formula, space group, method, remark, highest-frequency Γ mode without LO–TO splitting [cm^-1]
GaZr₂P, Cmcm, DFT-HSE06, without LO-TO splitting, 410
Cd₃BeTe₄, Pmm2, DFT-PBEsol, without LO-TO splitting, 430